Simulation summary

crystal, symmetry, case, method, mean distance from Li to 4 O neighbours (for the defect's Li) [Å]
InGaZnO4 (indium gallium zinc oxide), "P2/m, monoclinic", "point defect Li_Zn, Ga and Zn ordered in rows, charge -1, Cs symmetry", PBEsol at r2SCAN's lattice, 1.980